Calculated properties

Within SevenNet-l3i5 (machine-learned potential), Cd incorporated on the Ag sublattice (CdAg) (site 3 of 3) in Ag₂Cu [C2/m, No. 12] (1-in-24 replacement) is found to have a substitution energy E_sub of -0.18 eV.
C incorporated on the Ge sublattice (CGe) in GeSi₅ [Amm2, No. 38] (1-in-12 replacement) was studied in r2SCAN meta-GGA, where its substitution energy E_sub equals 1.44 eV.